First-principles data

Crystal; System; Method; Remark; Result
CH₃NC(CH₃)(O)NCH₃_ads on cobalt (0001); -; rev-vdW-DF2; this method missed its lab check; formation energy with CH₄(g), NH₃(g), H₂O(g) and H₂(g) as reference species 4.09 eV
COH adsorbed on Co/Si-terminated CoSi2(110); -; rev-vdW-DF2; this method missed its lab check; reaction energy to form it from the gases CH₄, H₂O and H₂ 2.05 eV
Sc(Me-amd)2 adsorbed on Sc/Si-terminated ScSi(010) (axes c < a < b); Me-amd: N,N'-dimethylacetamidinate; RPBE//rev-vdW-DF2; "the same calculation in rev-vdW-DF2 missed its lab check; the program warned about an electronic state"; formation energy w.r.t. Sc(s) + CH₄(g) + NH₃(g) + H₂(g) 7.27 eV
N_O defect in a-In-Zn-O (In/Zn = 1/2); substituting for O that had Zn neighbors at 1.92, 1.99 and 2.06 Å and one In at 2.28 Å, Fermi energy at the conduction band edge, with respect to ½N₂ and ½O₂; HSE06 (relaxed in HSE06); "a learned potential made the glass; not checked against measurements, and a related check on crystals missed; one site in one model"; "defect formation energy, q = +1 4.37 eV; defect formation energy, q = 0 4.34 eV; defect formation energy, q = -1 3.93 eV"